DFT results

1. Ga4Au3AgO8 (space group R-3m, no. 166): GGA-PBEsol formation energy -1.25 eV/atom
2. Ti5Ge2Si (space group Fmmm, no. 69): HSE03 density of states within about 0.4 eV of the Fermi level 0.853 states/eV per atom
3. Ni3Rh (space group Pmmn, no. 59): r²SCAN magnetic moment 0.87 μB/atom
4. rock-salt InSe, Ru substituting for In (RuIn), substitution level 1/16: PET-OMat-S (machine-learned potential) substitution energy 0.89 eV
5. Cu4PtCo (10-10) (space group P-3m1, no. 164), 6.7 Å slab: r²SCAN mean distance to the nearest neighbour 2.461 Å, distance between the film's outermost nuclei 5.695 Å, shortest distance between two atoms 2.370 Å
6. TiAgYS4 (space group Imma, no. 74): r²SCAN median energy of the optical transitions 2.574 eV
7. ZrMg3 (space group P63/mmc, no. 194), neutral Mg monovacancy (VMg), supercell size: 24 atoms, chemical potential limit: Zr-rich: r²SCAN formation energy 2.10 eV
8. MgAg2TiS4 (space group I-4), (100) surface, 11.3 Å film: GGA-PBEsol electron affinity 4.94 eV
9. LiO2Cl (space group P42/ncm), sheet, 3 layers: r²SCAN+D3(BJ) ionization potential 5.00 eV
10. Co5TaTi4 (110) (space group P4/mmm, no. 123), 8.2 Å slab: GGA-PBEsol magnetic moment 0.03 μB/atom
11. α-SnO, Mo substituting for Sn (MoSn), substitution level 1/16: r²SCAN+rVV10 (remark: doubtful: differences from other cells or methods may come from unequal k-meshes, smearings or other settings) largest spin moment on one atom 2.086 μB
12. NbTiCN (110) (space group I41md, no. 109), 9.2 Å slab: HSE (remark: doubtful: it includes the strain energy of another functional's geometry) surface energy 3.05 J/m2